Simulation summary

Calculations on a Mn substitutional on In (MnIn) in bixbyite In$_2$O$_3$ (No. 206) (C2-symmetric In site, charge +1, 3 unpaired electrons, no free-carrier scattering) with PBEsol (partly with r2SCAN force constants) + T-matrix and Boltzmann transport (remark: the same calculation in r2SCAN missed its lab check on dopants that give free carriers; the defect's scattering is probably a little low; leaves out scattering by the defect's spin or reorientation) yield a n$_{defect}$ for a 10% reduction in κ$_L$ at 300 K of 1.4e+20 cm⁻³.

Calculations on Pd on Zn's site in wurtzite ZnO (P63mc) (charge +1, 3 unpaired electrons, no free-carrier scattering, averaged over directions) with HSE06 (partly with r2SCAN force constants) + T-matrix and Boltzmann transport (remark: the same calculation in r2SCAN missed its lab check on dopants that give free carriers; the defect's scattering is probably a little low; leaves out scattering by the defect's spin or reorientation) yield a n$_{defect}$ for a 10% reduction in κ$_L$ at 300 K of 2.2e+19 cm⁻³ and a n$_{defect}$ for a 50% reduction in κ$_L$ at 300 K of 4.1e+20 cm⁻³.